{"compound": "Co1 Fe2", "space_group": "C2/m", "method": "r2SCAN", "mean atomic volume [Å3/atom]": 11.5}